Simulation summary

1. Ti2TaGe2 (P4/mbm), (100) surface plane, film 6.8 angstroms in thickness: r²SCAN+D3(BJ)-ATM specific surface energy 2.73 J m-2
2. Cd2OS (Cmc2_1), (110) surface plane, film 10.5 angstroms in thickness: AM05 (remark: doubtful: it includes the strain energy of another functional's geometry) specific surface energy 0.59 J m-2
3. Y2SnN (P63/mmc), (10-10) surface, 15.1 Å film: LDA (remark: doubtful: it includes the strain energy of another functional's geometry) specific surface energy 1.75 J m-2
4. EuAl2Ge2 (P-3m1), (11-20) surface plane, film 4.2 angstroms in thickness: HSE12 (remark: doubtful: it includes the strain energy of another functional's geometry) specific surface energy 0.86 J m-2
5. Rh5Pt2 (I4/mmm), (100) surface, 5.4 Å film: PBEsol (remark: doubtful: the cells may differ in a second way, such as a distortion that only some of them made, so their differences needn't come from the stated change) specific surface energy 2.52 J m-2
6. Fe2Ir3Zn (P4/mmm), (101) surface, 10.4 Å film: MACE-MPA-0 (machine-learned potential) specific surface energy 2.24 J m-2
7. PtO2 (Pa-3), (110) surface plane, film 10.4 angstroms in thickness: r²SCAN specific surface energy 2.04 J m-2
8. CaLa2ZrO6 (R-3), (10-10) surface plane, film 5.2 angstroms in thickness: r²SCAN specific surface energy 1.16 J m-2
9. La3Bi2Te (Immm), (001) surface, 13.8 Å film: LDA (remark: doubtful: it includes the strain energy of another functional's geometry) specific surface energy 1.13 J m-2
10. In5N2PAs2 (Imm2), (100) surface plane, film 3.9 angstroms in thickness: PBEsol specific surface energy 0.51 J m-2
11. NiCu4Al5 (P4/mmm), (101) surface plane, film 5.8 angstroms in thickness: r²SCAN specific surface energy 1.70 J m-2
12. Y4SiGeS2 (I-4m2), (100) surface plane, film 14.1 angstroms in thickness: MACE-MPA-0 (machine-learned potential) specific surface energy 0.79 J m-2
13. V3B3C (Cmcm), (001) surface plane, film 5.9 angstroms in thickness: r²SCAN+D3(BJ) specific surface energy 4.16 J m-2
14. ScInSe2 (R-3m), (11-20) surface, 9.6 Å film: PBEsol specific surface energy 0.64 J m-2
15. TiNiCu2 (P2_1/m), (010) surface plane, film 5.6 angstroms in thickness: PBEsol specific surface energy 2.08 J m-2
16. Ru3Co2Ni2 (Cm), (010) surface plane, film 6.4 angstroms in thickness: r²SCAN (remark: doubtful: it includes the strain energy of another functional's geometry) specific surface energy 2.57 J m-2